Calculated properties

Crystal  System  Functional  Remark  Result
amorphous Si3N4 surface with 4.3 NH2 nm⁻² and 4.3 NH nm⁻²  reaction RuO4 → RuO4* (in which the surface's Si-N bond parts) at a full inhibitor layer of benzenethiol (bound by PhSH + NH2* → C6H5S* + NH3; 3.4 per nm²), supercell area of 1.16 nm²  HSE06-D3(BJ)//r2SCAN+rVV10  not checked against measurements; from a constrained structure, not a true saddle; its edge-sharing tetrahedra may be unusually reactive; one patch of a glass that a learned potential made; the slab has a lower form  apparent activation energy relative to the separated reactants 2.00 eV; activation energy from the adsorbed state 2.37 eV; increase in TS energy caused by the inhibitor, relative to the uninhibited surface, each at its best site 1.45 eV
non-crystalline Al2O3 with 7.2 surface OH groups per square nanometer  reaction HfI4 → HfI3* + I*, supercell area of 1.11 nm²  rev-vdW-DF2//r2SCAN+rVV10  r2SCAN+rVV10 missed its lab check on barriers; one patch of a glass that a learned potential made; other bonds change too; the slab has a lower form  apparent activation energy relative to the separated reactants -1.73 eV
amorphous SiO2 with 4.1 OH per nm²  reaction [CHO2]* + Ru(tmm)(CO)3 → [CHO2]Ru(tmm)(CO)2* + CO (Ru(tmm)(CO)3 = tricarbonyl(trimethylenemethane)ruthenium) at a full inhibitor layer of HCOOH (bound by HCOOH + OH* → CHO2* + H2O; 4.1 per nm²), 1.45 nm² cell  HSE06-D3(BJ)//r2SCAN+rVV10  not checked against measurements; an unconfirmed saddle; one patch of a glass that a learned potential made; the slab has a lower form  apparent activation energy relative to the separated reactants 1.44 eV; activation energy from the adsorbed state 2.03 eV
bare Mo(110) surface  reaction MoCp2H2 → MoH(C5H5)2* + H* (MoCp2H2 = bis(cyclopentadienyl)dihydridomolybdenum) at a full inhibitor layer of acetic acid (bound by AcOH → C2H3O* + O* + ½ H2; 3.9 per nm²), less one molecule per cell,, supercell area of 1.54 nm²  optB88-vdW//r2SCAN+rVV10  not checked against measurements; a higher saddle may lie on the way; an unconfirmed saddle; the inhibitors move aside, over an unknown barrier  apparent activation energy relative to the separated reactants -0.37 eV; activation energy from the adsorbed state 0.87 eV; increase in TS energy caused by the inhibitor, relative to the uninhibited surface, each at its best site 2.38 eV
bare Cu(111) surface  reaction [C6H13S]* + HfCp(NMe2)3 → NMe2* + [C6H13S]Hf(C5H5)(NMe2)2 (HfCp(NMe2)3 = (cyclopentadienyl)tris(dimethylamido)hafnium) at a full inhibitor layer of hexanethiol (bound by HexSH → C6H13S* + ½ H2; 6.1 per nm²), less one molecule per cell,, supercell area of 1.48 nm²  rev-vdW-DF2//r2SCAN+rVV10  not checked against measurements; a lower path may exist; a surface atom is drawn up, over an unknown barrier; an inhibitor lifts off the surface, over an unknown barrier; from a constrained structure, not a true saddle  apparent activation energy relative to the separated reactants 5.39 eV; activation energy from the adsorbed state 5.91 eV
non-crystalline HfO2 with 6.7 surface OH groups per square nanometer  reaction [C5H7O2]* + HfCl4 → Cl* + [C5H7O2]HfCl3* at a full inhibitor layer of acetylacetone (enol) (bound by Hacac + OH* → C5H7O2* + H2O; 3.3 per nm²), supercell area of 1.19 nm²  optB88-vdW//r2SCAN+rVV10  not checked against measurements; one patch of a glass that a learned potential made; the top may be a constrained point on the way into the layer  apparent activation energy relative to the separated reactants -0.56 eV
amorphous MoO3 with 4.1 × 10¹⁴ OH/cm² (model of Mo native oxide)  reaction O-H* + MoCl5 → O-MoCl4* + HCl at a full inhibitor layer of 3-hexyne (bound by hexyne + H* → C6H11*; 2.7 per nm²), supercell area of 1.46 nm²  optB88-vdW//r2SCAN+rVV10  not checked against measurements; a higher saddle may lie on the way; from a constrained structure, not a true saddle; one patch of a glass that a learned potential made; the products lie above the transition state  apparent activation energy relative to the separated reactants -0.21 eV; increase in TS energy caused by the inhibitor, relative to the uninhibited surface, each at its best site 0.23 eV
bare W(110) surface  reaction HfCp(NMe2)3 → Hf(C5H5)(NMe2)2* + NMe2* (HfCp(NMe2)3 = (cyclopentadienyl)tris(dimethylamido)hafnium) at a full inhibitor layer of benzotriazole (bound by benzotriazole → C6H5N3*; 2.0 per nm²), supercell area of 1.48 nm²  r2SCAN+rVV10  not checked against measurements; an unconfirmed saddle  apparent activation energy relative to the separated reactants 1.39 eV; activation energy from the adsorbed state 2.64 eV; increase in TS energy caused by the inhibitor, relative to the uninhibited surface, each at its best site 4.35 eV
bare TiN(100)  reaction [C2H6N]* + Ru(C6H6)(chd) → [C2H6N]Ru(C6H6)* + chd (Ru(C6H6)(chd) = (benzene)(1,3-cyclohexadiene)ruthenium) at a full inhibitor layer of bis(dimethylamino)dimethylsilane (bound by SiMe2(NMe2)2 → SiC4H12N* + C2H6N*; 1.1 per nm²), less one molecule per cell,, 1.78 nm² cell  r2SCAN+rVV10  not checked against measurements; from a constrained structure, not a true saddle; its electronic state is in doubt  apparent activation energy relative to the separated reactants 2.95 eV; activation energy from the adsorbed state 3.92 eV
bare Ru(0001) surface  reaction [C4H10O3P]* + MoCl5 → Cl* + [C4H10O3P]MoCl4* at a full inhibitor layer of butylphosphonic acid (bound by BuPO3H2 → PC4H10O3* + ½ H2; 5.7 per nm²), less one molecule per cell,, supercell area of 1.57 nm²  rev-vdW-DF2//r2SCAN+rVV10  not checked against measurements; includes a rearrangement of the surface; the reference layer relaxed to a lower form; the top may be a constrained point on the way into the layer  apparent activation energy relative to the separated reactants -0.36 eV
non-crystalline Ta2O5 with 4.7 surface OH groups per square nanometer  reaction O-H* + Hf(NMe2)4 → O-Hf(NMe2)3* + HNMe2 (Hf(NMe2)4 = tetrakis(dimethylamido)hafnium) at a full inhibitor layer of butanethiol (bound by BuSH + OH* → C4H9S* + H2O; 3.1 per nm²), supercell area of 1.27 nm²  ωB97M-V//r2SCAN+rVV10  not checked against measurements; from a constrained structure, not a true saddle; one patch of a glass that a learned potential made; the slab has a lower form  apparent activation energy relative to the separated reactants -0.83 eV; activation energy from the adsorbed state 1.03 eV
bare C54-TiSi2(001)  reaction Si(nPr)(OMe)3 → C6H15O3Si* + H* (by C-H scission; Si(nPr)(OMe)3 = trimethoxy(propyl)silane), 1.57 nm² cell  optB88-vdW//r2SCAN+rVV10  r2SCAN+rVV10 missed its lab check on barriers; the slab has a lower form  apparent activation energy relative to the separated reactants -0.99 eV
low-k organosilicate glass (SiCOH) with a 2:3 CH3:Si ratio (Si27C18O45H54 supercell)  reaction Si-CH3 + H2O → Si-OH + CH4 of one molecule with one Si-CH3 bond, at a typical Si–C linkage of 1.84 Å, target Si bonded to 3 O and 1 C, leaving C to 3 H and 1 Si, with Si–C–X angles of 109°, 110° and 113°  r2SCAN+rVV10  barely checked against measurements; the glass is a bond-switching model; probably about 0.2 eV too low, to judge by coupled cluster on molecules  transition-state energy relative to the gas-phase molecule and pristine glass 1.69 eV; activation barrier ΔE‡ referenced to the molecule's most stable precursor state at the bond 2.12 eV
methyl-terminated OSG (SiCOH) with Me/Si = 1.0 (Si22C22O33H66 cell)  reaction Si-CH3 + HF → Si-F + CH4 of one molecule with one Si-CH3 bond, one site picked for a low-lying product, d(Si–C) = 1.85 Å, attacked Si bound to 3 O + 1 C, leaving C to 3 H + 1 Si, ∠Si–C–X = 110°, 110°, 113°  r2SCAN on r2SCAN+rVV10 geometries  barely checked against measurements; the glass is a bond-switching model; probably about 0.2 eV too low, to judge by coupled cluster on molecules  transition-state energy relative to the gas-phase molecule and pristine glass 1.64 eV; activation barrier ΔE‡ referenced to the molecule's most stable precursor state at the bond 1.86 eV